First-principles data

r²SCAN+SOC run on WPd2 (Immm) finished: calculated band gap = 0.00 eV
HISS run on tetragonal Ga5As3Sb2 (1 0 0) (I-4m2), 6.2 Å thin film finished: calculated band gap = 0.67 eV [lab value: GaAs0.6Sb0.4 (alloy, F-43m): band gap = 0.95 eV (298 K, E0 transition; flash-evaporated films and bulk samples, optical measurement)]
rMS-RPBEl run on orthorhombic InRh3 (1 0 0) (Pmmn), 9.0 Å thin film finished: calculated band gap = 0.00 eV
HSE06 run on hexagonal Al3IrCa3Si2 (P-62m) finished: calculated band gap = 0.00 eV
HSE06 run on monoclinic KIBr (C2/m) finished: calculated band gap = 3.16 eV
PBEsol run on monoclinic Sn3Ni3Au (0 1 0) (Cm), 4.0 Å thin film finished: calculated band gap = 0.00 eV
MS0 run on monoclinic Hf3Ba3As5P (Cm) finished: calculated band gap = 0.00 eV
HSE06 run on tetragonal AgRhBa2N (P4/mmm) finished: calculated band gap = 0.00 eV